First-principles data

harmonic transition-state theory on r2SCAN+rVV10//rev-vdW-DF2 predicts that the surface reaction RuO(OH)(ads) + H(ads) → RuO(ads) + H2O(ads) on Ru(10-11) (remark: the same calculation in rev-vdW-DF2 missed its lab check on barriers; the saddle is only one stage's, and another may be higher; DFT didn't follow the whole path) has a common logarithm of the rate constant of the forward reaction in s⁻¹ per site, at 200 °C and unit coverages of -0.1, a common logarithm of the rate constant of the forward reaction in s⁻¹ per site, at 300 °C and unit coverages of 2.3, a common logarithm of the rate constant of the forward reaction in s⁻¹ per site, at 400 °C and unit coverages of 4.1 and a lg(k_rev/s⁻¹) at 300 °C, site-normalised, unit coverages of 10.9.